Calculated properties

AuPd (R3̄m)
functional: LDA+SOC
density of electronic states g(E) within roughly 0.2 eV on either side of the Fermi level: 0.647 states/eV per atom
average Fermi velocity: 5.003 10⁵ m/s

Sn₂GeSi (Pmm2)
functional: PET-OMAD-S (machine-learned potential)
volume per atom: 27.5 Å3/atom

NiPtMo (Imm2), (100) slab, 6.7 Å film
functional: RPBE
density of electronic states g(E) within roughly 0.2 eV on either side of the Fermi level: 1.093 states/eV per atom

TaHf₄S₆Te₄ (P3̄m1), I dopant on a Te site (I_Te) (site 2 of 2), 1 in 16
functional: rev-vdW-DF2
remark: doubtful: it includes the strain energy of another functional's geometry
substitution energy: -0.30 eV

KTiPBr (R3m), (11-20) surface, 3.8 Å film
functional: PBEsol
IP: 3.10 eV

Al₅GaN₆ (P3m1), Si dopant on a N site (Si_N) (site 5 of 6), 1 in 24
functional: SevenNet-0 (machine-learned potential)
substitution energy: 6.58 eV

Sn₂CuAu (Imm2), (010) slab, 15.8 Å film
functional: PBE
E_vac − EF: 4.46 eV

VNbTiHfO₈ (Pm)
functional: PBEsol
density: 6.211 g/cm³
average nearest-neighbour interatomic distance: 1.969 angstrom
a-axis lattice constant: 4.669 angstrom
cell length b: 3.042 angstrom
c-axis length: 9.378 angstrom
conventional-cell β: 90.43 °

Ga₅PAs₄ (R3m), (112̄0) slab, 4.0 Å film
functional: revTPSS
remark: doubtful: it includes the strain energy of another functional's geometry
surface formation energy: 0.49 J/m2

NbPS (Immm), neutral S-on-P antisite, 30-atom cell
functional: PBE
average outward displacement of the defect's nearest neighbors: 0.031 angstrom
maximum change in position of a host atom: 0.111 angstrom

Al₁₁Mn₄ (P1̄), Ge dopant on an Al site (Ge_Al) (site 3 of 6), 1 in 22
functional: RPBE
remark: doubtful: it includes the strain energy of another functional's geometry
substitution energy: 0.43 eV

rutile (titanium(IV) oxide), N dopant on an O site (N_O), under -1.2% of biaxial strain in the (001) plane, 1 in 16
functional: PBEsol
total magnetization of the cell: 1 Bohr magnetons